Computed values

Task: estimate the rev-vdW-DF2 result for dissociation of adsorbed SiH3CH3 into adsorbed CH3 and SiH3 on the Si-terminated (111) surface of C54 TiSi2 carrying 4.4 CH3CH(CH3)O per nm² (surface cell area 1.36 nm²) (remark: the layer has a lower arrangement that the search missed; the surface itself rearranges; counts from the reactant's rearranged layer; the top may be too high, as its layer is in a higher form than the reactant's; the search may have missed a lower arrangement of the layer).
Answer: C-Si bond length in the transition state (breaking bond) 2.27 Å, magnitude of the TS imaginary frequency with the slab atoms held fixed 193 cm^-1, q_ads(TS), net Bader charge -0.88 e and ZPVE correction to the forward barrier height -0.02 eV

Task: estimate the hybrid DFT (HSE06) result for Si_N–Mg_Si in β-silicon nitride (P6_3/m) (charge-state-specific ground-state geometry) (remark: the supercell may bias an open shell's anisotropy; not checked against measurements).
Answer: CTL (+1/0) referenced to the valence band edge, cell volume changed hydrostatically by -1.5% 3.158 eV, CTL (+1/0) referenced to the valence band edge, cell volume changed hydrostatically by +1.5% 2.947 eV, Fermi level above EV at which the stable charge state changes between +1 and 0, with -2% biaxial strain in the (001) plane 3.398 eV, Fermi level above EV at which the stable charge state changes between +1 and 0, with +2% biaxial strain in the (001) plane 2.754 eV, CTL (+1/0) from the valence band edge at -1% strain, [100] uniaxial loading, most favourable orientation 3.104 eV and CTL (+1/0) from the valence band edge at +1% strain, [100] uniaxial loading, most favourable orientation 2.988 eV

Q: What does hybrid DFT (HSE06) give for Hg_Si in quartz (silica) (P3_221) (charge -1, spin 1/2, about C2 symmetry, nucleus: Si with 4 O at 1.59 to 1.63 Å, 3.21 Å from the atom with the most spin, mean of 2 alike)?
A: The net unpaired spin inside the atomic Voronoi polyhedron is 0.001 electrons, the l = 0 projected spin population in the atom's PAW sphere is -0.001 electrons, the p contribution to the site's PAW-sphere spin magnetisation is -0.001 electrons and the d-orbital spin population in the atom's PAW sphere is 0.002 electrons.

Q: What does RPBE give for a threefold-coordinated C atom with one dangling bond and three Si neighbours, near the interface between Al2O3 and 4H-SiC(0001) (0.9 Å into the 4H-SiC from interface 2, the C face, (000-1), of 4H-SiC against Al2O3, total charge 0, reaction: C-H + H′2 → C-H′ + HH′) (remark: one path at one site in one model; the same calculation in HSE06 missed its lab check)?
A: The relative energy of the initial configuration (zero: neutral passivated defect alone + gaseous H2) is 1.17 eV, the ETS − [E(neutral passivated site) + E(H2, gas)] is 2.48 eV and the relative energy of the final state (zero = neutral passivated site alone + H2 gas) is 1.17 eV.

Task: estimate the r2SCAN+rVV10 result for a (0001)-cut slab of B4 (wurtzite, P63mc) ZnO with 6 cationic layers and vacuum on both sides (2×2 supercell, 4 F⁻ adsorbed on the positive surface and as many H⁺ on the negative surface per 36 Å² cell) (remark: not checked against measurements; the relaxation didn't fully converge; unsure, as the film's gap is nearly or fully closed in r2SCAN+rVV10; without spin, though a triplet is lower in r2SCAN+rVV10; includes the effect of the field from its faces' net charge).
Answer: surface excess energy per unit area relative to the parent crystal and gaseous HF at 0 K, averaged over both sides 1.015 J/m² and 0 K formation energy E_form relative to wurtzite bulk (P63mc) and HF(g) 191.0 meV per cation

Q: What does r2SCAN with HSE06 band edges give for Sc_Al in Al7 In1 N8 (Cm) (ordered compound, not a random alloy, Wyckoff site 2a, 4 × N at d_avg = 1.91 Å) (remark: a charge may not be stable)?
A: The highest stable charge state is 1 e and the lower end of the stable charge-state range is 0.00 e.

Q: What does r2SCAN+rVV10 with HSE06 band edges give for Mo_Sb in Bi1 Sb1 Te3 (P2/m) (alloy with an ordered atomic arrangement) (remark: a further charge may be stable; this method missed its lab check)?
A: The only stable charge state is 0.00 e.

Task: estimate the r2SCAN + transition-state theory result for a two-H O-vacancy complex in a-InGaZnO4 cooled at 270×10¹² K s⁻¹ (site-averaged) (remark: a learned potential made the glass; not checked against measurements; in r2SCAN it would probably ionise first at some sites).
Answer: base-10 logarithm of the transition-state-theory rate (per second) of the lowest-barrier H hop between metal neighbors, q = 0, 100 °C 0.8

Task: estimate the harmonic transition-state theory on r2SCAN+rVV10//rev-vdW-DF2 result for the surface reaction Al(CH3)2(ads) + WCl6(ads) → Al(CH3)2Cl(ads) + WCl5(ads) on W(110) (remark: the same calculation in rev-vdW-DF2 missed its lab check on barriers; no saddle was found on the path; further bonds break past the saddle).
Answer: log10 of the forward rate constant in site⁻¹ s⁻¹ at 200 °C and unit coverages 10.9, log10 of the forward rate constant in site⁻¹ s⁻¹ at 300 °C and unit coverages 11.2, log10 of the forward rate constant in site⁻¹ s⁻¹ at 400 °C and unit coverages 11.4 and base-10 logarithm of the per-site reverse rate constant in s⁻¹ at 300 °C and unit coverages -20.2

Q: What does hybrid DFT (HSE06) give for Pd_Al in magnesium aluminate spinel?
A: The full width at half maximum of the emission band at 300 K for hole capture at charge -1 is 0.77 eV.

Q: What does PBEsol ΔSCF on r2SCAN+rVV10 geometries give for a Cl atom (in BCl2; bonded to B) of reacted BCl3 (split into BCl2 (on Al and O) and Cl (on Al)) on Al2O3 (amorphous, bare surface) (at a coverage of 0.90/nm²) (remark: not checked against measurements; one small patch, and a learned potential made the glass; other products may be lower)?
A: The Cl 2p3/2 core-electron binding energy shift (ΔCEBE) relative to Cl bound to B in an isolated BCl3 molecule is -1.68 eV.

Task: estimate the ωB97X-D3(BJ) result for the encounter complex for gas-phase conversion of WOF4 and SiH(CH3)3 into WH(O)F3 and SiF(CH3)3 by ligand exchange (multiplicity: singlet).
Answer: entropy difference ΔS vs. free reactants (298 K, 1 bar) -149.0 J/(mol K) and Hirshfeld charge of the first reactant fragment -0.12 e

Q: What does G0W0@ωB97X-D3(BJ)//ωB97X-D3(BJ) give for gaseous Hf(CF3)(NMe2)3 (name: tris(dimethylamido)(trifluoromethyl)hafnium) (remark: not checked against measurements)?
A: The ionization energy of occupied level 19, counted from the highest, degenerate levels grouped is 23.1 eV, the ionization energy of occupied level 20, counted from the highest, degenerate levels grouped is 27.3 eV, the ionization energy of occupied level 21, counted from the highest, degenerate levels grouped is 36.4 eV and the ionization energy of occupied level 22, counted from the highest, degenerate levels grouped is 38.7 eV.

Task: estimate the DFT (r2SCAN) result for fluorine at the coincidence-lattice interface of copper (111) with the aluminum-terminated (0001) face of α-phase Al2O3 (solute substitution for Cu at a distance of 0.5 Å from the interface plane, one solute per 0.72 nm², 13:4 surface-cell coincidence, 13.9° rotation, strain on Al2O3 -4.2% and -4.2%) (remark: not checked against measurements; an idealized interface, with no sites tried inside the Al2O3; the cell's two interfaces act on each other across the thin layer; the solute relaxes over 1 Å off that site).
Answer: impurity segregation energy with respect to the substitutional position in bulk Cu (negative = attractive) -2.35 eV

Q: What does harmonic transition-state theory on rev-vdW-DF2 give for the reaction SiH3CH3* → SiH2CH3* + H* on Si-terminated CoSi2(111) precovered with 0.7 iPr-dad per nm² (1.49 nm² cell, iPr-dad: 1,4-diisopropyl-1,4-diazabutadiene) (remark: this method missed its lab check on clean surfaces' barriers; any barrier to entering the layer is left out; DFT didn't follow the whole path; an earlier saddle may be higher)?
A: The log10 of the reactive sticking coefficient at 300 °C, neglecting site blocking by the layer is -0.7.

Q: What does HSE06 on r2SCAN geometries give for AlSb (F-43m) with 6.25% of the Sb atoms replaced by Si (1.1×10²¹ cm⁻³) (periodically repeated neutral impurity, at the pure host's r2SCAN+rVV10 lattice constants, SOC not included) (remark: this method missed its lab check)?
A: The calculated band-gap change ΔEg for jellium hole doping of the pure host to the same carrier concentration is 0.010 eV, the Drude effective mass of the pure host with as many valence-band holes on a homogeneous negative background is 0.437 m0 and the bare plasma energy of the undoped host with the same number of holes in jellium is 1.84 eV.